TiAs2 (space group Pnnm)
functional: r2SCAN
plasma energy (a): 1.2 eV
plasma energy (b): 2.1 eV
plasma energy (c): 1.6 eV

Ca5VO6 (space group C2/m, no. 12)
functional: r²SCAN+U
specific heat at 300 K: 0.730 J/(g K)